First-principles data

According to r²SCAN, the (10-14) face of rhombohedral Sc6Cu6Be14Zn3 intermetallic (R-3m) has a surface energy of 2.0 J/m².
At the r²SCAN level, the (010) face of monoclinic tantalum vanadium oxide Ta3VO (Cm) shows a surface energy of 2.3 J/m².
At the r²SCAN level, the (101) surface of SrCeGd11Cu3O24 (P1) (remark: may be polar) shows a surface energy of 1.1 J/m².
According to r²SCAN, the (110) surface of YPd (P213) (remark: perhaps lowered by a distortion) has a surface energy of 1.0 J/m².